Calculated properties

zircon-type hafnium silicate, phosphorus–nitrogen complex (P_Si–N_O), charge state 0; DFT-r2SCAN; Bader effective charge of an individual O atom at a distance of 1.9 Å from the defect center: -1.48 e; mean QTAIM charge q(O) of 2 atoms 2.1 Å from the centre of the defect: -1.47 e; Bader effective charge of an individual Hf atom at a distance of 2.5 Å from the defect center: 2.71 e; Bader effective charge of an individual Hf atom at a distance of 2.8 Å from the defect center: 2.70 e; mean QTAIM charge q(O) of 2 atoms 3.0 Å from the centre of the defect: -1.48 e; mean QTAIM charge q(O) of 2 atoms 3.1 Å from the centre of the defect: -1.48 e
hydroxylated wurtzite ZnO(0001) (5.6 bridging OH/nm²), surface O atom (bonded to H and Zn, and to In of the adsorbate; 0.4 Å above the adsorbate-free surface's top heavy atom) beside the adsorbed product of the step O-H* + O-InMe2* → (O)2InMe* + CH4 (earlier: InMe3 binds at O-H and loses Me as CH4), adsorbed at a surface density of 0.92 × 10¹⁴ per cm²; r²SCAN on r²SCAN+rVV10 geometries (remark: the slab has an unscreened polarization field; the product may have lower forms); Bader effective charge of oxygen in the ground state: -1.30 e; Bader charge of O with the core hole (hole charge included): -0.83 e
aminated monoclinic HfO2(001), with 3.8 bridging NH2 and 3.8 bridging OH per nm², O atom (bonded to C, and to Hf of the surface; accepting an H bond from N) of intact adsorbed CO2, coverage 0.95 per nm²; r²SCAN on r²SCAN+rVV10 geometries (remark: the surface is metastable, as it has a lower form; at best metastable, as a reacted form is lower); Bader effective charge of oxygen in the ground state: -1.24 e; Bader charge of O with the core hole (hole charge included): -0.71 e; extra electrons in the adsorbate's Bader volumes with the core hole relative to the ground state (overestimate of charge transfer): 0.33
pristine monoclinic ZrO₂(1̄11), surface O atom (bonded to 2 Zr, and to Si of the adsorbate; 0.1 Å above the adsorbate-free surface's top heavy atom) beside reacted SiMe3(OMe) (split into C3H9Si (on O) and CH3O (on Zr)), adsorbed at a surface density of 0.75 × 10¹⁴ per cm²; r²SCAN on r²SCAN+rVV10 geometries (remark: other products may be lower); Bader effective charge of oxygen in the ground state: -1.51 e; Bader charge of O with the core hole (hole charge included): -0.89 e
alpha-alumina, magnesium–germanium complex (Mg_Al–Ge_Al), charge state 0; DFT-r2SCAN; mean QTAIM charge q(O) of 3 atoms 1.5 Å from the centre of the defect: -1.55 e; mean Bader charge on the 3 O atoms in the lower-valued of 2 groups at 2.8 Å from the defect centre: -1.66 e; mean net Bader charge of 3 oxygen atoms located 2.8 Å from the center of the defect (algebraically higher of 2 site types there): -1.55 e; mean QTAIM charge q(Al) of 3 atoms 2.8 Å from the centre of the defect: 2.52 e; mean QTAIM charge q(Al) of 2 atoms 2.9 Å from the centre of the defect: 2.52 e
bare β-Ga2O3(010), surface O atom (bonded to 2 Ga, and to Hf of the adsorbate; 0.5 Å above the adsorbate-free surface's top heavy atom) beside intact adsorbed HfCl4, coverage 0.73 per nm²; r²SCAN on r²SCAN+rVV10 geometries (remark: the surface is metastable, as it has a lower form; at best metastable, as a reacted form is lower; a bond of the surface opens); Bader effective charge of oxygen in the ground state: -1.28 e; Bader charge of O with the core hole (hole charge included): -0.79 e
α-cristobalite SiO2(101) with 4.9 single silanols per nm², O atom (in C4H10AlO3; bonded to H and O; donating an H bond to O) of the adsorbed product of the step O-AlEt2* + O3 → O-AlEt(CH2CH2-OOOH)* (earlier: AlEt3 monomer binds at O-H and loses Et as C2H6), coverage 0.61 per nm²; r²SCAN on r²SCAN+rVV10 geometries (remark: the product may have lower forms; less sure, as electrons probably drifted into a level that the hole pulls down); Bader charge of O with the core hole (hole charge included): -0.42 e; extra electrons in the adsorbate's Bader volumes with the core hole relative to the ground state (overestimate of charge transfer): 0.10
hexagonal lanthanum oxide, germanium–germanium complex (Ge_La–Ge_La), charge state 0; DFT-r2SCAN; Bader effective charge of an individual O atom at a distance of 0.9 Å from the defect center: -1.35 e; Bader effective charge of an individual O atom at a distance of 2.1 Å from the defect center: -1.33 e; mean QTAIM charge q(O) of 2 atoms 2.4 Å from the centre of the defect: -1.37 e; mean QTAIM charge q(O) of 2 atoms 2.9 Å from the centre of the defect: -1.35 e; mean QTAIM charge q(La) of 2 atoms 3.3 Å from the centre of the defect: 2.10 e; mean QTAIM charge q(O) of 2 atoms 3.6 Å from the centre of the defect: -1.40 e
cubic silicon (Fd3̄m), O on Si's site at the coherent twin boundary on (111), charge state 0; DFT-r2SCAN; net atomic charge of O from Bader analysis, site nearest the fault plane: -1.70 e; dNN(O), site closest to fault plane: 1.692 Å; Q_Bader(O), far from the fault: -1.71 e; shortest interatomic distance to O at a site far from the fault: 1.687 Å; relaxation volume at a bulk-like site far from the fault plane: -12.1 Å^3
hydroxylated bixbyite In₂O₃(111) surface with 3.4 bridging OH groups per nm², surface O atom (bonded to In, and to Si of the adsorbate; accepting an H bond from O; 0.6 Å above the adsorbate-free surface's top heavy atom) beside reacted SiMe3Cl (split into C3H9Si (on O) and Cl (on In)), adsorbed at a surface density of 0.56 × 10¹⁴ per cm²; r²SCAN on r²SCAN+rVV10 geometries (remark: other products may be lower); Bader effective charge of oxygen in the ground state: -1.47 e; Bader charge of O with the core hole (hole charge included): -0.87 e